Compound  Space group  System  Functional  Remark  Principal component of A(¹⁷⁷Hf) with the smallest absolute value [MHz]  Intermediate-magnitude principal value of the ¹⁷⁷Hf hyperfine tensor [MHz]  Principal component of A(¹⁷⁷Hf) with the largest absolute value [MHz]
monoclinic HfO2  P21/c  La on Hf's site next to Nb on Hf's site, charge +1, spin 1/2, about C1 symmetry, nucleus: Hf with 7 O at 2.03 to 2.28 Å, 2.21 Å from the atom with the most spin  HSE  the isotropic part lacks core polarization  -0.56  -0.66  7.83